Compound, Symmetry, System, Theory, Result
Ru2GaAl, Fm-3m, (110) surface, r2SCAN, surface energy σ 2.18 J m⁻²
TaMo5N9, Cm, -, r2SCAN, heat of formation -0.66 eV/atom